{"compound": "Sc7AlN8", "space_group": "C2/m", "method": "PBEsol", "K0 [GPa]": 216}